Simulation summary

Crystal  Space group  Functional  Remark  Result  measured
BaTi2Nb2O6  P4/mmm  HSE06  -  theoretical density 6.28 g/cm^3; decomposition energy (negative if stable) 39 meV per atom  -
LaMg3Ga2  C2/m  r²SCAN  -  r2SCAN plasma frequency 3.20 eV; 300 K resistivity of 8-nm-wide square nanowires calculated with the r²SCAN functional 60.9 micro-ohm cm; ρph(77 K) from Ziman's formula with r2SCAN 6.72 micro-ohm cm; Drude relaxation time at 300 K (r2SCAN) 12.9 fs; phonon-limited (1/ρ)(dρ/dT) at T = 300 K 0.355 % per K; resistivity anisotropy ρ_max/ρ_min (r2SCAN) 1.21  -
BaTi4O9  Pmmn  an optimally tuned hybrid with spin-orbit coupling  -  theoretical band gap 4.8 eV  band gap 3.7 eV
CuIn3Sb2Te2  P-4m2  r²SCAN+rVV10  -  B0 49 GPa  -
Ga3SiCN3  Pmn21  r²SCAN  -  high-frequency dielectric constant 5.64; frequency of the softest optical mode at the Brillouin-zone center 113 1/cm; highest Γ-point phonon frequency including LO–TO splitting 880 1/cm; average frequency of the IR-active modes 571 1/cm  -
Y2Ni2Ga  Immm  r²SCAN with the coupling to phonons  -  electronic heat capacity coefficient calculated with r2SCAN, after any correction for spin-orbit interaction 9.14 mJ/(mol K²)  -
Sr10Fe10O29  Pmmm  r²SCAN+U  -  theoretical density 5.48 g/cm^3; decomposition energy (negative if stable) 7 meV per atom; D(EF) 0.10 per eV per atom  -
Si2Te  Cmcm  r²SCAN+D4  only rough, in a semimetal  ωp,mid/ωp,max (principal values) 0.43  -